DFT results

Compound	Space group	Case	Theory	Remark	Formation enthalpy [eV]
Ti₃SnH (titanium tin hydride)	Pm3̄m, no. 221	Sn_Ti (q = 0) defect, vs. pure elements, 35 atoms/cell	optB88-vdW	doubtful: it includes the strain energy of another functional's geometry	1.15
YScInN₃ (yttrium scandium indium nitride)	C2, no. 5	V_In (q = 0) defect (site 2 of 2), vs. pure elements, 48 atoms/cell	r2SCAN+D3(BJ)-ATM+SOC	doubtful: it includes the strain energy of another functional's geometry	5.48
Zr2TiSn2Se10	C2/m	neutral Se vacancy (next to 2 Ti and 1 Zr), 30-atom cell, from the pure elements	MACE-MPA-0+D3(BJ) (machine-learned potential)	-	1.87
SnGeSi₄N₈	I4̄, no. 82	Si_N (q = 0) defect (next to 2 Si), vs. pure elements, 28 atoms/cell	LDA	doubtful: it includes the strain energy of another functional's geometry	6.67
YPd₆Sb₄ (yttrium palladium antimonide)	P6̄m2, no. 187	Xeᵢ (q = 0) defect, vs. pure elements, 33 atoms/cell	PET-MAD-S 1.6 (machine-learned potential)	-	5.78
In2Al5As7	Cm	neutral Al vacancy (site 5 of 5), 42-atom cell, from the pure elements	LDA	doubtful: it includes the strain energy of another functional's geometry	4.07
TaNb4CN4	I4mm	neutral Nb vacancy (site 1 of 4), 50-atom cell, from the pure elements	PBEsol	-	1.41
Ba₂Ag₄BiAs₃ (barium silver bismuth arsenide)	P4̄m2, no. 115	Bi_As (q = 0) defect (5-fold site), vs. pure elements, 30 atoms/cell	PBEsol	-	0.52